First-principles data

Crystal	Symmetry	Method	Remark	top zone-centre optical mode [1/cm]
La6 O12 U1	R-3, No. 148	r2SCAN	without LO-TO splitting	691
Ga1 O6 Sr2 W1	P2_1/c, No. 14	r²SCAN+U	without LO-TO splitting	850